Simulation summary

* SnMn<sub>2</sub>S<sub>6</sub> (C2/m), 2D slab, 2-layer-thick film: PBEsol+DMFT maximum long-time d-shell magnetic moment in the paramagnetic phase 3.220 μ_B, maximum short-time (τ = 0) d-shell moment 3.446 μ_B
* PtRuP (F-43m): r2SCAN+SOC E<sub>f</sub> -0.52 eV atom⁻¹